Calculated properties

1. GaTiTaO6 (P42nm, tetragonal): DD-r²SCANH with spin-orbit coupling lowest direct band-to-band transition energy minus band gap in DD-r2SCANH 0.00 eV
2. La3BiO7 (Cmcm): DD-r²SCANH with spin-orbit coupling lowest direct band-to-band transition energy minus band gap in DD-r2SCANH 0.25 eV